Calculated properties

* C (Fd-3m), As on C's site next to a vacancy of C, charge 0, spin 1/2, about C2h symmetry, nucleus: As with 6 C at 1.99 to 2.02 Å, part of the defect, 2.01 Å from the atom with the most spin: r2SCAN on HSE06 geometries ⁷⁵As nuclear quadrupole coupling constant 58.4 MHz, Voronoi spin population of the atom -0.009 electrons
* sixth transition state in the aqueous cleavage of the Ge-O bond of Ge(OH)F2-OGe(OH)3 (a cluster model of GeO2) by OH⁻, 3 further explicit waters, etchant at 1 mol/L, associative path; at this point: Ge-O breaks: B3LYP-D4/C-PCM Ge-O bond distance (bond to the leaving group) 2.860 Å, imaginary frequency (absolute value) 33 cm⁻¹
* the gas-phase dissociation TaPhF4 → TaPhF3 + F: B2GP-PLYP-D3(BJ)//ωB97X-D3(BJ) (remark: not checked against measurements) dissociation energy at 0 K 6.21 eV
* wurtzite AlN alloyed with Y at 16.7% of the cation sites, (0001)-oriented film at -1% biaxial strain, single Al$_{40}$Y$_8$N$_{48}$ special quasirandom structure: GGA-PBEsol (remark: not checked against measurements) static dielectric constant perpendicular to c at fixed strain 9.58, ε$_{33}$^S (static) 11.76
* amorphous Si3N4, reaction Si-N + H2 → Si-H + H-N of one molecule with one Si-N bond, at one 1.74 Å bond picked as typical, with the attacked Si bonded to 4 N, and the leaving N to 3 Si at angles of 109° and 130° to the bond, at the transition state: r2SCAN+rVV10 (remark: a learned potential made the glass; the attacked bond doesn't fully break) Bader charge on Si at the site of attack 3.06 e, partial charge (Bader) on the leaving N -2.15 e, QTAIM charge of the molecule's attacking H atom -0.56 e, atoms-in-molecules (AIM) net charge of the transferred hydrogen 0.39 e
* CH$_3$O* dissociation to HCHO* and H* on NiSi(010) with mixed Ni/Si termination (indexed with b < a < c): harmonic transition-state theory on RPBE//rev-vdW-DF2 200 °C forward rate constant, log10(k/s⁻¹) -1.6, 300 °C forward rate constant, log10(k/s⁻¹) 0.7, 400 °C forward rate constant, log10(k/s⁻¹) 2.3, log10 of the reverse reaction rate per site in s⁻¹ at unit coverages and 300 °C 0.1
* gas-phase ion-pair formation e⁻ + InMe(OiPr) → InMe⁻ + OiPr⁺ (rearranged) + e⁻: ωB97M-V//ωB97X-D3(BJ) (remark: not checked against measurements) thermochemical threshold at 0 K 7.35 eV
* I2 adsorbed on the bare (111) facet of Cu, coverage 1.14 per nm², reacted: split into 2 × I (on Cu), 1 I-I bond opened: r2SCAN+rVV10 dispersion component of the adsorption energy from the nonlocal correlation functional -0.48 eV
* amorphous InGaO_x (In/Ga = 1/2), O atom (bonded to 2 In and 1 Ga; 3.97 Å from the defect) at interstitial H (charge -1; as H on metal; nearest metals In at 1.8 Å, Ga at 2.1 Å, Ga at 3.1 Å, Ga at 3.4 Å and Ga at 3.7 Å): r²SCAN (remark: such values missed their lab check; a learned potential made the glass; usually not the lowest form at this charge) nuclear quadrupole coupling constant C_Q of ¹⁷O 4.28 MHz, quadrupole asymmetry parameter η 0.46
* gas-phase dissociative ionization e⁻ + InMe(OMe) → In(OMe)⁺ + CH3 + 2 e⁻: PBE0-D3(BJ)//ωB97X-D3(BJ) (remark: not checked against measurements) thermochemical threshold at 0 K 8.83 eV
* hexagonal Pd$_2$Si (#189), Pd excess of 0.2 at.%: r2SCAN + dilute-defect thermodynamics (remark: this method missed its lab check on diffusion in compounds; a lower path may exist; may not be converged with the cell's size; the crystal distorts easily, so it may depend on the cell) Q$_{eff}$ ⊥ c (300 °C, Pd antisite-vacancy pair, formation + migration) 2.19 eV
* atomic H adsorbed on bare CoSi2(111), ending in a Si-Co-Si trilayer, surface coverage 0.91 /nm²: vdW-DF2 (remark: not checked against measurements) adsorption energy (negative if bound) -2.62 eV, adsorption energy referenced to half a gas-phase H$_2$ molecule -0.17 eV